First-principles data

Compound & Space group & System & Method & Remark & Surface formation energy [J/m2] \\
\hline
(001)-oriented MgHg$_2$CdS$_4$ surface & I$\bar{4}$2m & - & r²SCAN & - & 0.2 \\
(111)-oriented Cs$_2$NaGdI$_6$ surface & Fm$\bar{3}$m & - & r²SCAN & - & 0.1 \\
Sm2Ir2Cd & Immm & (101) surface & r²SCAN & - & 1.3 \\
(310)-oriented AgCdGaTe$_3$ surface & C222$_1$ & - & r²SCAN+rVV10 & - & 0.4 \\
(121)-oriented Ti$_2$Ga$_3$ surface & P4/m & - & r²SCAN & - & 1.5 \\
Y2AlS & Cmcm & (111) surface & r²SCAN & - & 0.9 \\
CdMnTeO6 & P312 & (0001) surface & r²SCAN+U & may be polar & 1.7 \\
(110)-oriented Rh$_5$HgGa$_4$ surface & P4/mmm & - & r²SCAN & - & 1.5 \\
(061)-oriented AgHgBr$_3$ surface & Cmc2$_1$ & - & r²SCAN+D4 & perhaps lowered by a distortion & 0.2 \\
(211)-oriented ZrTiMo surface & Imma & - & r²SCAN & - & 2.1 \\
(110)-oriented MgCd$_2$Te$_3$ surface & I$\bar{4}$m2 & - & r²SCAN+rVV10 & - & 0.5 \\
Pd4SiAs & Pnma & (102) surface & r²SCAN & - & 1.2 \\